Calculated properties

InAlSb2 (P-4m2, #115) by G0W0 with spin-orbit coupling → theoretical E_gap 1.17 eV
Mg2Si5N8 (Cc, #9) by DFT (r2SCAN) → theoretical E_gap 3.85 eV
NaCuMnGeO4 (Pc, #7) by r2SCAN+U → theoretical E_gap 0.73 eV
Ca2LuBe2Si3 (Cmcm, #63) by DFT-PBEsol → theoretical E_gap 0.00 eV